Simulation summary

the gas-phase reaction In(NHtBu)3 → In(NH2)(NHtBu)2 + Me2C=CH2 was studied in r2SCAN-D4//PBE0-D3(BJ) (remark: not checked against measurements), where its one-step activation enthalpy at 298 K equals 244.9 kJ mol⁻¹.
the gas-phase reaction BiMe2(OEt) → BiMe2 + OEt was studied in r2SCAN-D4//PBE0-D3(BJ) (remark: not checked against measurements), where its reaction enthalpy for bond cleavage at 298 K equals 233.4 kJ mol⁻¹.
Within r2SCAN+rVV10, the reaction Al* + 3 F* + H(Me2amd)(g) → Al vacancy + AlF2(Me2amd)(g) + HF(g) (Me2amd = N,N'-dimethylacetamidinate) at a top Al atom (originally bonded to 3 O and 3 F) on fluorinated α-Al2O3(0001), with 15.3 F per nm² (1.37 nm² cell) (remark: this method missed its lab check on which materials etch) is found to have an overall ΔE per removed atom of 4.44 eV.
Within detailed balance with unit sticking on optB88-vdW//rev-vdW-DF2, cyclo[C(CH2CH3)(SiI3)CHCHCHCH] adsorbate on the Ru/Si-terminated (110) facet of RuSi (CsCl type) (remark: the same calculation in rev-vdW-DF2 missed its lab check on binding energies) is found to have a log10(k_des/s⁻¹) at 200 °C of 3.4, a log10(k_des/s⁻¹) at 300 °C of 6.0 and a log10(k_des/s⁻¹) at 400 °C of 7.7.
Within scalar-relativistic r2SCAN, an isolated pair of neutral Ni and Ga atoms (lowest electronic state found, relative to the separate atoms) (remark: not checked against measurements) is found to have an interaction energy at a separation of 2 Å of -1.826 eV.
Ag-segregated Mo(001)/TiN(001) coincidence interface (areal solute density 1/0.79 nm⁻², commensurate 8:9 surface cells, θ = 45°, ε(TiN) = -0.7%, -0.7%) was studied in r2SCAN (remark: not checked against measurements; an idealized interface, with no sites tried inside the TiN), where its segregation energy at the most stable site, relative to a substitutional site in bulk Mo (negative = favorable segregation) equals -2.30 eV.
Within HSE06 on r2SCAN+rVV10 geometries, fluorine on the oxygen sublattice at the 180-degree (11-20) domain wall in R3c-phase LiNbO3 (on the Y wall with the defect in charge state +1 at (0.625, 0.875, 0.25) of the paraelectric parent's rhombohedral cell, one defect every 82 Å² of wall) (remark: not checked against measurements) is found to have a domain-wall motion barrier without the defect, for the same wall area of 0.219 eV.
The etch step (*N)2(*NH)Si(OCH3) + HF(g) + H2O(g) → (*N)2(*NH)SiF + CH3OH(g) + H2O(g) (HF replacing OCH3, with H2O as the proton's relay) on β-Si3N4(0001) with NH2 and NH coverages of 6.0 and 6.0 nm⁻² (lateral cell size: 1.50 nm²) was studied in HSE06-D3(BJ)//r2SCAN+rVV10 with a CCSD(T) cluster correction (remark: not checked against measurements), where its total adsorption energy of the two co-adsorbed reactants (negative for exothermic adsorption) equals -1.14 eV, its relative energy of the separated products (separated reactants = 0) equals -0.42 eV, its energy change on forming the adsorbed products from the separated reactants equals -1.26 eV and its ΔE_des for removal of both gas-phase products equals 0.84 eV.
the gas-phase ion-pair formation e⁻ + RuO → Ru⁺ + O⁻ + e⁻ was studied in PBE0-D3(BJ)//ωB97X-D3(BJ) (remark: not checked against measurements; includes a large, rough spin-orbit shift; an atom's spin-orbit lowering may be too small), where its thermochemical threshold Eth(0 K) equals 10.62 eV.
Tetrakis(dimethylamido)hafnium adsorbed on Mo(110) with a (2×1) array of threefold-coordinated O adatoms at a coverage of 0.5 ML (1.12 nm² periodic slab model) was studied in RPBE//r2SCAN+rVV10 (remark: not checked against measurements; the adsorbed molecule has a nearly broken bond), where its molecular adsorption energy (negative if bound) equals 0.66 eV.
The reaction [C2H5O]* + MoO2Cl2 → Cl* + [C2H5O]MoO2Cl at a full inhibitor layer of ethanol (bound by EtOH + OH* → C2H5O* + H2O; 4.5 per nm²) on hydroxylated m-ZrO2(-111) surface (4.5 bridging OH/nm²) (1.33 nm² periodic slab model) was studied in r2SCAN+rVV10 (remark: not checked against measurements; other bonds change too), where its overall energy change of reaction from isolated reactants to isolated products equals -0.01 eV.
The silicon recoil atom in silicon (Si) (Fd-3m) (primary knock-on atom with 4 bonds to silicon, 0 K simulation cell of 144 atoms, launched roughly 3° off [210] and 38° from head-on toward a bonded neighbor, launch line passing 1.4 Å from the silicon atom 3.6 Å ahead) was studied in r2SCAN molecular dynamics, where its max. PKA displacement (E_PKA = 6.91 eV) equals 1.49 Å, its max. PKA displacement (E_PKA = 9.95 eV) equals 2.29 Å, its max. PKA displacement (E_PKA = 11.9 eV) equals 2.55 Å, its max. PKA displacement (E_PKA = 14.3 eV) equals 2.73 Å, its max. PKA displacement (E_PKA = 15.7 eV) equals 2.81 Å and its max. PKA displacement (E_PKA = 17.2 eV) equals 4.68 Å.
the gas-phase DI channel e⁻ + SF3 → 2e⁻ + SF2⁺ + F was studied in r2SCAN-D4//ωB97X-D3(BJ) (remark: not checked against measurements), where its thermochemical threshold Eth(0 K) equals 12.65 eV.
One HCl molecule in methyl-terminated OSG (SiCOH) with Me/Si ≈ 0.33 (Si30C10O55H30 cell) (in the ring of 13 Si and 13 O forming one cell's limiting constriction, whose centre lies 1.07 Å from the nearest atom of the undistorted network, shortest contact 1.76 Å for H···O) was studied in r2SCAN+rVV10 (remark: not checked against measurements; the glass is a bond-switching model; one of the path's saddles is unconfirmed, so the barrier may be too low; the top is approximate, as no saddle converged), where its energy barrier for permeation from the gas phase to the highest saddle point on the most favourable path through the glass equals 0.25 eV, its ETS − E_min for diffusion (TS: highest point of the easiest path through the glass, min: lowest-energy site) equals 0.69 eV and its ZPE-corrected minus uncorrected permeation barrier equals 0.06 eV.
A substitutional N impurity at the O site (N_{O}) in m-hafnium oxide (O site with 3 Hf ligands, mean bond length 2.08 Å, net spin moment 1 μB when the charge is +4 and 0 μB when it is +3, metastable geometry at charge +4) was studied in HISS (remark: it has rearranged away from the named sites; one charge is never the lowest (negative U); such values missed their lab check), where its vertical emission energy for recombination of a conduction band electron with the defect in charge state +4 equals 3.40 eV and its vertical optical transition energy for electron ionization at q = +3 equals 6.39 eV.
Within r2SCAN-D4//ωB97X-D3(BJ), the gas-phase dissociative ionization e⁻ + In(NHMe) → In + NHMe⁺ (rearranged) + 2 e⁻ (remark: not checked against measurements) is found to have a thermochemical threshold Eth(0 K) of 8.75 eV.
Within RPBE//r2SCAN+rVV10, the reaction SiH4(g) + Cl* → H* + SiH3Cl(g) (exchange with a surface group; the two bonds swap partners) at a surface Ge atom next to Ge on Cl-passivated Si(001)-(2×1) (2.36 nm² simulation cell) (remark: not checked against measurements; includes a rearrangement after desorption; other bonds change too) is found to have a desorption energy E_des (gaseous product) of -1.07 eV.
A Zn atom (neighbours O at 1.92, 2.07, 2.07, 2.09 and 2.12 Å; nearest metal Zn at 3.02 Å; 4.39 Å from the defect) at interstitial H (charge 0; as H on metal; nearest metals Zn at 1.8 Å, Ga at 2.0 Å, Zn at 2.7 Å, In at 3.1 Å and Ga at 3.1 Å) in a-InGaZnO4 (cooling rate 270 K/ps) was studied in r2SCAN (remark: a learned potential made the glass; the structure isn't a minimum in HSE06; the isotropic part lacks core polarization; this form is never the stable one in HSE06), where its isotropic ⁶⁷Zn hyperfine coupling constant equals -4.9 MHz, its smallest-magnitude principal value of the ⁶⁷Zn hyperfine tensor equals -3.6 MHz, its intermediate-magnitude ⁶⁷Zn A-tensor principal component equals -4.6 MHz and its ⁶⁷Zn hyperfine coupling Azz (largest-magnitude principal value) equals -6.6 MHz.
an O vacancy with added 2 H near the interface of amorphous Al2O3 on β-Ga2O3(-201) (1.1 Å into the a-Al2O3 from interface 1) was studied in HSE06 (remark: one site in one model), where its net spin magnetic moment in charge state +2 equals 0.00 Bohr magnetons.
Within HSE06 ΔSCF on r2SCAN geometries, a substitutional In impurity at the Ga site (In_{Ga}) in beta-gallium oxide (charge 0, on the Ga site with 6 O at 1.94 to 2.07 Å, atom: O with 2 Ga at 1.82 Å and 1 In at 2.07 Å, 2.1 Å from the defect) (remark: such values missed their lab check) is found to have an O 1s core-level shift relative to the same site in the perfect crystal of -0.13 eV and an O 1s BE shift referenced to the mean over O sites in the pristine host of 0.00 eV.
the gas-phase ion-pair formation e⁻ + TeMe(SH) → Te(SH)⁻ + CH3⁺ + e⁻ was studied in PBE0-D3(BJ)//ωB97X-D3(BJ) (remark: not checked against measurements), where its thermochemical threshold Eth(0 K) equals 10.19 eV.
Within PBE0-D3(BJ)//ωB97X-D3(BJ), the gas-phase dissociative ionization e⁻ + Ge(OH)(dmap) → Ge(dmap) + OH⁺ + 2 e⁻ (dmap: 1-dimethylamino-2-propoxo) (remark: not checked against measurements) is found to have a thermochemical threshold Eth(0 K) of 17.18 eV.
Within LC-ωPBE-D3(BJ)/SMD//B3LYP-D4, the reaction SiF3-OSi(OH)3 + HO2⁻ (aq, Si-O cleavage, anion O-O bond kept, SiO2 cluster model) (associative pathway, 3 additional explicit waters, etchant concentration 1 mol/L) (remark: this method missed its lab check) is found to have a G_rel of the reactant complex (RC) at 25 °C, with the infinitely separated reactants set to zero of -13.3 kJ mol⁻¹, a ΔG‡(TS1) vs. separated reactants (Si–O formation, 25 °C) of -9.6 kJ mol⁻¹, a Gibbs free energy of the first intermediate (adduct) relative to the separated reactants at 25 °C of -16.8 kJ mol⁻¹, a Gibbs free energy change from the separated reactants to the second intermediate, an adduct, at 25 °C of -65.4 kJ mol⁻¹, a Gibbs energy of the third activated complex (Si-O bond forming) minus the summed Gibbs energies of the individual reactants at 25 °C of -39.4 kJ mol⁻¹ and an Int3 adduct free energy vs. free reactants (25 °C) of -50.8 kJ mol⁻¹.
Bis(cyclopentadienyl)dihydridomolybdenum adsorbed on amorphous MoO3, OH coverage 4.1 nm⁻² (native MoOx model) (cell footprint 1.46 nm², gas pressure set to 10 Pa) was studied in transition-state theory on HSE06-D3(BJ)//r2SCAN+rVV10 (remark: not checked against measurements; one patch of a glass that a learned potential made), where its log10 of the equilibrium fractional coverage by the intact molecule at 250 °C, ignoring reactions equals 0.0.